Ta (space group Im-3m), in compression along [110], other stresses relaxed
functional: r2SCAN
smallest tantalum–tantalum separation at maximum stress between atoms that were neighbours at zero strain: 2.73 Å
longest Ta–Ta bond length at peak stress (bonds as defined in the unstrained crystal): 3.56 Å